Simulation summary

| compound | symmetry | system | method | remark | E<sub>form</sub> [eV] |
|---|---|---|---|---|---|
| SrZn | Pnma | neutral carbon interstitial, 32-atom cell, Sr-rich | r2SCAN | - | 1.46 |
| Al<sub>2</sub>Ru<sub>3</sub>Ti | P4/mmm | neutral ruthenium vacancy defect (next to 8 Al), 24-atom cell, from the pure elements | MACE-MPA-0 (machine-learned potential) | - | 1.20 |
| Cr<sub>2</sub>NbW | P4/mmm | neutral niobium vacancy defect, 32-atom cell, from the pure elements | r2SCAN | - | 4.89 |
| BiK<sub>2</sub>S<sub>4</sub>Y | P2/m | neutral antisite yttrium on the bismuth sublattice, 32-atom cell, from the pure elements | HSE06 | doubtful: it includes the strain energy of another functional's geometry | -5.07 |